DFT results

Gd2MoO6 [I41/acd] by r2SCAN → mean phonon frequency (Gd) 136 cm-1, mean phonon frequency (Mo) 275 cm-1, mean phonon frequency (O) 429 cm-1
rhombohedral BiMg2MnO6 [R3] by r2SCAN+U → mean phonon frequency (Bi) 121 cm-1, mean phonon frequency (Mg) 327 cm-1, mean phonon frequency (Mn) 317 cm-1, mean phonon frequency (O) 414 cm-1
orthorhombic CaNb3O6 [Immm] by r2SCAN → mean phonon frequency (Ca) 214 cm-1, mean phonon frequency (Nb) 230 cm-1, mean phonon frequency (O) 433 cm-1
orthorhombic Rb2AgNbSe4 [Fddd] by r2SCAN+rVV10 → mean phonon frequency (Rb) 66 cm-1, mean phonon frequency (Ag) 88 cm-1, mean phonon frequency (Nb) 225 cm-1, mean phonon frequency (Se) 133 cm-1
calcite-type cobalt carbonate by r2SCAN+U → mean phonon frequency (Co) 203 cm-1, mean phonon frequency (C) 1018 cm-1, mean phonon frequency (O) 545 cm-1
monoclinic MnInVF6 [C2] by r2SCAN+U → mean phonon frequency (Mn) 194 cm-1, mean phonon frequency (In) 52 cm-1, mean phonon frequency (V) 312 cm-1, mean phonon frequency (F) 265 cm-1
θ-tantalum nitride by r2SCAN → mean phonon frequency (Ta) 205 cm-1, mean phonon frequency (N) 559 cm-1
Zr3CN2 [Immm] by r2SCAN → mean phonon frequency (Zr) 199 cm-1, mean phonon frequency (C) 559 cm-1, mean phonon frequency (N) 458 cm-1
Mg2Ge3O8 [C2/m] by r2SCAN → mean phonon frequency (Mg) 318 cm-1, mean phonon frequency (Ge) 289 cm-1, mean phonon frequency (O) 507 cm-1
Ag2CuFeO4 [P2/m] by r2SCAN+U → mean phonon frequency 309 cm-1, Debye temperature of the mean phonon frequency 593 K, widest phonon gap 0 cm-1, zero point energy 57.5 meV/atom, isochoric specific heat at 298 K 0.404 J/(g K)
rhombohedral Nd2(C3H2O6)3·6H2O [R32] by r2SCAN+rVV10 → mean phonon frequency (Nd) 147 cm-1, mean phonon frequency (H) 1668 cm-1, mean phonon frequency (C) 964 cm-1, mean phonon frequency (O) 485 cm-1
monoclinic ScIn3S6 [P21/m] by r2SCAN → mean phonon frequency (Sc) 170 cm-1, mean phonon frequency (In) 114 cm-1, mean phonon frequency (S) 234 cm-1
orthorhombic Na2Zn2Si2O7 [Ama2] by r2SCAN → mean phonon frequency (Na) 182 cm-1, mean phonon frequency (Zn) 188 cm-1, mean phonon frequency (Si) 589 cm-1, mean phonon frequency (O) 493 cm-1
monoclinic ThPo2Br2 [C2/m] by r2SCAN+rVV10 → mean phonon frequency (Th) 92 cm-1, mean phonon frequency (Po) 71 cm-1, mean phonon frequency (Br) 105 cm-1
(NH4)2C2O4·H2O [P21212] by r2SCAN+rVV10 → mean phonon frequency (C) 952 cm-1, mean phonon frequency (H) 1734 cm-1, mean phonon frequency (O) 456 cm-1, mean phonon frequency (N) 628 cm-1
NaBaSc(BO3)2 [R-3] by r2SCAN → mean phonon frequency (Na) 151 cm-1, mean phonon frequency (Ba) 107 cm-1, mean phonon frequency (Sc) 293 cm-1, mean phonon frequency (B) 898 cm-1, mean phonon frequency (O) 461 cm-1
orthorhombic ZnInCrS4 [Imma] by r2SCAN → mean phonon frequency (Zn) 139 cm-1, mean phonon frequency (In) 126 cm-1, mean phonon frequency (Cr) 224 cm-1, mean phonon frequency (S) 263 cm-1
orthorhombic Sr2YMnS5 [Cmc21] by r2SCAN → mean phonon frequency 175 cm-1, Debye temperature of the mean phonon frequency 337 K, widest phonon gap 28 cm-1, zero point energy 32.6 meV/atom, isochoric specific heat at 298 K 0.436 J/(g K)
monoclinic MgBe2Se3 [Cc] by r2SCAN → mean phonon frequency (Mg) 265 cm-1, mean phonon frequency (Be) 441 cm-1, mean phonon frequency (Se) 157 cm-1
Ca4Sb2Te [I-42d] by r2SCAN+rVV10 → mean phonon frequency (Ca) 156 cm-1, mean phonon frequency (Sb) 102 cm-1, mean phonon frequency (Te) 88 cm-1
Mg30CdZnO32 [P4/mmm] by r2SCAN → mean phonon frequency (Mg) 346 cm-1, mean phonon frequency (Cd) 170 cm-1, mean phonon frequency (Zn) 184 cm-1, mean phonon frequency (O) 442 cm-1
tetragonal NaMgSb [P4/nmm] by r2SCAN+rVV10 → mean phonon frequency (Na) 118 cm-1, mean phonon frequency (Mg) 223 cm-1, mean phonon frequency (Sb) 98 cm-1
Ba2TiS4 [Pnma] by r2SCAN+rVV10 → mean phonon frequency (Ba) 77 cm-1, mean phonon frequency (Ti) 305 cm-1, mean phonon frequency (S) 205 cm-1
rhombohedral Cs3Lu2Cl9 [R-3c] by r2SCAN+rVV10 → mean phonon frequency (Cs) 52 cm-1, mean phonon frequency (Lu) 108 cm-1, mean phonon frequency (Cl) 157 cm-1